Calculated properties

Q: What does r²SCAN give for a complex of a Mg dopant on a Cu site and a Mg dopant on a Cu site in Cu$_{2}$O in #224 (charge +2, atom: Mg with 4 O at 1.94 to 2.12 Å, part of the defect)?
A: The QTAIM atomic charge of Mg in the ground state is 1.68 e.